Simulation summary

Task: estimate the PET-OMAD-S (machine-learned potential) result for BiNbO4 (bismuth niobate) (Cmmm).
Answer: Hill-averaged shear modulus GH 59.99 GPa and Young's modulus (Voigt–Reuss–Hill average) 159.3 GPa

Task: estimate the MACE-MPA-0 (machine-learned potential) result for Zn2SeTe (P3m1).
Answer: Hill-averaged shear modulus GH 21.70 GPa, Young's modulus (Voigt–Reuss–Hill average) 56.68 GPa, elastic tensor component C11 79.69 GPa, elastic tensor component C12 38.82 GPa, elastic tensor component C13 26.36 GPa and elastic tensor component C33 95.38 GPa